{"formula": "gaseous Rh(EtCp)(cod)", "case": "name: (1,5-cyclooctadiene)(ethylcyclopentadienyl)rhodium", "xc": "binary-encounter-Bethe (BEB) theory on Hartree-Fock orbitals with an ωB97M-V threshold", "remark": "not checked against measurements; Hartree-Fock's electronic state may differ from DFT's", "total electron impact ionisation cross-section at 50 eV [Å²]": 38.2, "total electron impact ionisation cross-section at 70 eV [Å²]": 40.6, "total electron impact ionisation cross-section at 100 eV [Å²]": 39.6, "total electron impact ionisation cross-section at 200 eV [Å²]": 31.6, "total electron impact ionisation cross-section at 500 eV [Å²]": 18.6, "total electron impact ionisation cross-section at 1000 eV [Å²]": 11.3}
{"formula": "gaseous HfCl2(NH3)", "case": "name: amminedichlorohafnium", "xc": "binary-encounter-Bethe (BEB) theory on Hartree-Fock orbitals with an ωB97M-V threshold", "remark": "not checked against measurements; Hartree-Fock's electronic state may differ from DFT's; spin-contaminated", "total electron impact ionisation cross-section at 50 eV [Å²]": 14.6, "total electron impact ionisation cross-section at 70 eV [Å²]": 14.9, "total electron impact ionisation cross-section at 100 eV [Å²]": 14.1, "total electron impact ionisation cross-section at 200 eV [Å²]": 10.8, "total electron impact ionisation cross-section at 500 eV [Å²]": 6.19, "total electron impact ionisation cross-section at 1000 eV [Å²]": 3.72}
{"formula": "gaseous Ba(OH)", "case": "name: hydroxobarium", "xc": "binary-encounter-Bethe (BEB) theory on Hartree-Fock orbitals with an ωB97M-V threshold", "remark": "not checked against measurements; too low, as an outer core shell is left out", "total electron impact ionisation cross-section at 50 eV [Å²]": 8.24, "total electron impact ionisation cross-section at 70 eV [Å²]": 7.60, "total electron impact ionisation cross-section at 100 eV [Å²]": 6.71, "total electron impact ionisation cross-section at 200 eV [Å²]": 4.79, "total electron impact ionisation cross-section at 500 eV [Å²]": 2.65, "total electron impact ionisation cross-section at 1000 eV [Å²]": 1.57}
{"formula": "gaseous Y(iPr-fmd)2", "case": "name: bis(N,N'-diisopropylformamidinato)yttrium", "xc": "binary-encounter-Bethe (BEB) theory on Hartree-Fock orbitals with an ωB97M-V threshold", "remark": "not checked against measurements; Hartree-Fock's electronic state may differ from DFT's", "total electron impact ionisation cross-section at 50 eV [Å²]": 44.9, "total electron impact ionisation cross-section at 70 eV [Å²]": 47.6, "total electron impact ionisation cross-section at 100 eV [Å²]": 46.4, "total electron impact ionisation cross-section at 200 eV [Å²]": 36.9, "total electron impact ionisation cross-section at 500 eV [Å²]": 21.6, "total electron impact ionisation cross-section at 1000 eV [Å²]": 13.1}
{"formula": "gaseous SiH2(iPr)", "case": "name: dihydrido(isopropyl)silicon", "xc": "binary-encounter-Bethe (BEB) theory on Hartree-Fock orbitals with an ωB97M-V threshold", "remark": "not checked against measurements", "total electron impact ionisation cross-section at 50 eV [Å²]": 11.9, "total electron impact ionisation cross-section at 70 eV [Å²]": 12.3, "total electron impact ionisation cross-section at 100 eV [Å²]": 11.7, "total electron impact ionisation cross-section at 200 eV [Å²]": 9.03, "total electron impact ionisation cross-section at 500 eV [Å²]": 5.16, "total electron impact ionisation cross-section at 1000 eV [Å²]": 3.10}
{"formula": "gaseous MoCl3(NEt2)", "case": "name: trichloro(diethylamido)molybdenum", "xc": "binary-encounter-Bethe (BEB) theory on Hartree-Fock orbitals with an ωB97M-V threshold", "remark": "not checked against measurements; Hartree-Fock's electronic state may differ from DFT's", "total electron impact ionisation cross-section at 50 eV [Å²]": 23.4, "total electron impact ionisation cross-section at 70 eV [Å²]": 25.0, "total electron impact ionisation cross-section at 100 eV [Å²]": 24.5, "total electron impact ionisation cross-section at 200 eV [Å²]": 19.5, "total electron impact ionisation cross-section at 500 eV [Å²]": 11.4, "total electron impact ionisation cross-section at 1000 eV [Å²]": 6.93}
{"formula": "gaseous Sn(NEtMe)3", "case": "name: tris(ethylmethylamido)tin", "xc": "binary-encounter-Bethe (BEB) theory on Hartree-Fock orbitals with an ωB97M-V threshold", "remark": "not checked against measurements", "total electron impact ionisation cross-section at 50 eV [Å²]": 32.7, "total electron impact ionisation cross-section at 70 eV [Å²]": 34.7, "total electron impact ionisation cross-section at 100 eV [Å²]": 33.8, "total electron impact ionisation cross-section at 200 eV [Å²]": 26.7, "total electron impact ionisation cross-section at 500 eV [Å²]": 15.6, "total electron impact ionisation cross-section at 1000 eV [Å²]": 9.43}
{"formula": "gaseous Hf(NCO)", "case": "name: (isocyanato)hafnium", "xc": "binary-encounter-Bethe (BEB) theory on Hartree-Fock orbitals with an ωB97M-V threshold", "remark": "not checked against measurements; its ionization threshold is unsure; Hartree-Fock's electronic state may differ from DFT's", "total electron impact ionisation cross-section at 50 eV [Å²]": 9.34, "total electron impact ionisation cross-section at 70 eV [Å²]": 9.56, "total electron impact ionisation cross-section at 100 eV [Å²]": 9.16, "total electron impact ionisation cross-section at 200 eV [Å²]": 7.25, "total electron impact ionisation cross-section at 500 eV [Å²]": 4.30, "total electron impact ionisation cross-section at 1000 eV [Å²]": 2.62}
{"formula": "gaseous V(OiPr)3", "case": "name: triisopropoxovanadium", "xc": "binary-encounter-Bethe (BEB) theory on Hartree-Fock orbitals with an ωB97M-V threshold", "remark": "not checked against measurements; Hartree-Fock's electronic state may differ from DFT's", "total electron impact ionisation cross-section at 50 eV [Å²]": 27.8, "total electron impact ionisation cross-section at 70 eV [Å²]": 30.4, "total electron impact ionisation cross-section at 100 eV [Å²]": 30.3, "total electron impact ionisation cross-section at 200 eV [Å²]": 24.9, "total electron impact ionisation cross-section at 500 eV [Å²]": 15.0, "total electron impact ionisation cross-section at 1000 eV [Å²]": 9.21}
{"formula": "gaseous B(NMe3)", "case": "name: (trimethylamine)boron", "xc": "binary-encounter-Bethe (BEB) theory on Hartree-Fock orbitals with an ωB97M-V threshold", "remark": "not checked against measurements", "total electron impact ionisation cross-section at 50 eV [Å²]": 12.9, "total electron impact ionisation cross-section at 70 eV [Å²]": 13.4, "total electron impact ionisation cross-section at 100 eV [Å²]": 12.8, "total electron impact ionisation cross-section at 200 eV [Å²]": 9.94, "total electron impact ionisation cross-section at 500 eV [Å²]": 5.75, "total electron impact ionisation cross-section at 1000 eV [Å²]": 3.47}
{"formula": "gaseous Mo(MeCp)(CO)(NO)", "case": "name: carbonyl(methylcyclopentadienyl)(nitrosyl)molybdenum", "xc": "binary-encounter-Bethe (BEB) theory on Hartree-Fock orbitals with an ωB97M-V threshold", "remark": "not checked against measurements; its ionization threshold is unsure; Hartree-Fock's electronic state may differ from DFT's", "total electron impact ionisation cross-section at 50 eV [Å²]": 22.0, "total electron impact ionisation cross-section at 70 eV [Å²]": 23.7, "total electron impact ionisation cross-section at 100 eV [Å²]": 23.4, "total electron impact ionisation cross-section at 200 eV [Å²]": 19.0, "total electron impact ionisation cross-section at 500 eV [Å²]": 11.4, "total electron impact ionisation cross-section at 1000 eV [Å²]": 6.97}
{"formula": "gaseous BCl2(NH3)", "case": "name: amminedichloroboron", "xc": "binary-encounter-Bethe (BEB) theory on Hartree-Fock orbitals with an ωB97M-V threshold", "remark": "not checked against measurements", "total electron impact ionisation cross-section at 50 eV [Å²]": 11.3, "total electron impact ionisation cross-section at 70 eV [Å²]": 11.8, "total electron impact ionisation cross-section at 100 eV [Å²]": 11.2, "total electron impact ionisation cross-section at 200 eV [Å²]": 8.68, "total electron impact ionisation cross-section at 500 eV [Å²]": 4.98, "total electron impact ionisation cross-section at 1000 eV [Å²]": 2.99}